[PBEsol on HSE06 geometries] wurtzite aluminum nitride, (B_Al–Be_Al) defect complex, charge 0, spin 1/2, about C1 symmetry, nucleus: Al with 4 N at 1.88 to 1.93 Å, 4.3 Å from the atom with the most spin: ²⁷Al quadrupolar coupling constant = 2.45 MHz, net unpaired spin inside the atomic Voronoi polyhedron = 0.013 electrons
[B2GP-PLYP-D3(BJ)//ωB97X-D3(BJ)] the gas-phase dissociation Hf(NMe2)3(OAc) → Hf(NMe2)3 + OAc (remark: not checked against measurements): bond dissociation energy at 0 K = 5.95 eV
[r2SCAN+rVV10] 2H-molybdenum ditelluride (space group P63/mmc, no. 194), point defect Ca_Mo (remark: this charge state isn't settled): Bader charge on Ca for defect charge state q = 0 = 1.29 e, Bader charge on Ca for defect charge state q = -1 = 1.28 e
[r2SCAN+rVV10] hydroxylated anatase TiO2(001), with 4.7 terminal OH per nm², O atom (in C2H7O3Ti; bonded to C and Ti, and to Ti of the surface) of the adsorbed product of the step O-Ti(OMe)3* + H2O → O-Ti(OH)(OMe)2* + MeOH (earlier: Ti(OMe)4 monomer binds at O-H and loses OMe as MeOH), coverage 0.78 per nm² (remark: the real surface's full reconstruction is left out; the product may have lower forms): r(O-C) = 1.42 Å, r(O-Ti) = 1.96 Å, adsorbate–surface O–Ti bond length = 2.00 Å, height z (z = 0 at the top heavy atom of the adsorbate-free surface) = 0.5 Å